{"formula": "(01-12)-oriented Cu3In2Pd surface", "sg": "P-3m1", "case": "slab: large", "xc": "RPBE", "adsorption energy of S by RPBE [eV]": -1.21}
{"formula": "(012)-oriented double perovskite FeMn2O6Sb surface", "xc": "r2SCAN+U", "surface energy [J/m2]": 1.27}
{"formula": "C2NbV2", "sg": "R-3m", "xc": "r2SCAN", "net moment [μB/atom]": 0.00}
{"formula": "ordered CdSe0.25S0.75", "sg": "R-3m", "xc": "r2SCAN", "density [g/cm³]": 6.20, "energy above competing phases [meV/atom]": 92, "cohesive energy [eV/atom]": 2.66}
{"formula": "1T-zirconium disulfide", "xc": "r2SCAN+rVV10", "binding energy of a hydrogen-like donor [meV]": 32.0, "orbital radius of a hydrogen-like donor [Å]": 9.9, "static permittivity that screens a point charge": 23.7}
{"formula": "BaO3V", "sg": "P4/mbm", "xc": "HSE06", "largest atomic moment [μB]": 0.77, "magnetisation [T]": 0.00, "lead of parallel spins over the best other order [meV per magnetic atom]": -37}
{"formula": "silica", "sg": "C2", "xc": "HSE06", "calculated band gap [eV]": 7.63, "measured": "SiO2 (phase not stated): band gap 9.0 eV (indirect)"}
{"formula": "(211)-oriented Zn3Zr surface", "sg": "Pm-3m", "xc": "r2SCAN", "surface energy [J/m2]": 1.63}